First-principles data

- monoclinic HfO2, Hf vacancy (V_Hf), charge state +1, total spin 1/2, approximate point group C1: r2SCAN on HSE06 geometries (remark: a lower, rearranged state exists; the state is in doubt) net spin on all the Hf atoms -0.03 electrons, net spin on all the O atoms 1.03 electrons